First-principles data

NaB2F7 in P1 by r²SCAN+rVV10 -> volume 12 Å³/atom
Sn6SiO8 in F-43m by r²SCAN+rVV10 with independent particles and HSE06's gap, at long wavelengths -> long-wave birefringence by independent particles 0.000, long-wave refractive index by independent particles 2.26
HgCaLi in P-6m2 by DFT (PBEsol) -> formation energy -0.4 eV/atom
double perovskite YBa2SbO6 in Fm-3m by the Bethe-Salpeter equation (on r²SCAN's bands) -> binding energy of the lowest singlet exciton by the Bethe-Salpeter equation 0.561 eV, height of the lowest singlet exciton above the lowest triplet 231.2 meV
wurtzite CdO in P63mc by a calculation of effective masses (r²SCAN on HSE06's structure, without spin-orbit coupling) -> distance from the holes' edge to the other spin's 0.00 eV, mean mass of the heavier carrier in r2SCAN 1.69 mₑ
Na3AsS4 in Cmc21 by DFT (r2SCAN) -> largest longitudinal piezoelectric stress coefficient 0.34 C/m², largest transverse coefficient e31,f of a clamped film 0.45 C/m²
Tl5Cs3 in P4/mmm by r²SCAN+rVV10, from the Fermi surface -> mean plasma frequency 2.01 eV
Li2As in P-62c by DFT (r2SCAN) -> volume 16 Å³/atom